{"compound": "tetragonal TiSb₂ (titanium diantimonide)", "space_group": "I4/mcm", "system": "(101)-oriented surface, t_film = 8.8 Å", "method": "r²SCAN", "remark": "doubtful: it includes the strain energy of another functional's geometry", "surface energy [J/m2]": 0.93}
{"compound": "wurtzite aluminum monophosphide (101̄0) surface", "system": "t_film = 10.0 Å", "method": "PET-OMat-S (machine-learned potential)", "surface energy [J/m2]": 0.79}
{"compound": "α-ditantalum carbide (101̄0) surface", "space_group": "P3̄m1", "system": "t_film = 13.5 Å", "method": "GGA-PBEsol", "remark": "doubtful: it includes the strain energy of another functional's geometry", "surface energy [J/m2]": 3.92}
{"compound": "chalcopyrite-type LiPN₂ (110) surface", "system": "t_film = 4.8 Å", "method": "PET-OMat-S+D3(BJ) (machine-learned potential)", "surface energy [J/m2]": 2.34}
{"compound": "bcc Fe", "space_group": "Im-3m", "system": "(110) surface, 12.0 Å film", "method": "GGA-PBEsol", "remark": "doubtful: it includes the strain energy of another functional's geometry", "surface energy [J/m2]": 2.88, "measured": "Fe (δ, Im-3m): mean surface energy 2.08 J/m² (solid at melting point)"}
{"compound": "rhombohedral MgCuO₃ (0001) surface", "space_group": "R3̄", "system": "t_film = 13.7 Å", "method": "GGA-PBE", "surface energy [J/m2]": 0.71}
{"compound": "NiSbSe", "space_group": "P213", "system": "(001) surface, 9.0 Å film", "method": "WC", "remark": "doubtful: it includes the strain energy of another functional's geometry", "surface energy [J/m2]": 0.70}
{"compound": "LaIrGe3", "space_group": "I4mm", "system": "(100) surface, 8.8 Å film", "method": "optB88-vdW", "remark": "doubtful: it includes the strain energy of another functional's geometry", "surface energy [J/m2]": 1.00}
{"compound": "orthorhombic Mo₂AsP (010) surface", "space_group": "Pmc2₁", "system": "t_film = 12.8 Å", "method": "PET-OMat-S (machine-learned potential)", "surface energy [J/m2]": 2.06}
{"compound": "rhombohedral NiAl (nickel monoaluminide)", "space_group": "R3̄m", "system": "(101̄0)-oriented surface, t_film = 8.7 Å", "method": "LDA", "remark": "doubtful: it includes the strain energy of another functional's geometry", "surface energy [J/m2]": 1.60}
{"compound": "monoclinic RhSi (rhodium monosilicide)", "space_group": "P2₁/c", "system": "(010)-oriented surface, t_film = 6.9 Å", "method": "GGA-PBE", "surface energy [J/m2]": 1.68}
{"compound": "trigonal CrHf₂CN₂ (112̄0) surface", "space_group": "P3m1", "system": "t_film = 4.8 Å", "method": "PET-OMat-S (machine-learned potential)", "surface energy [J/m2]": 2.63}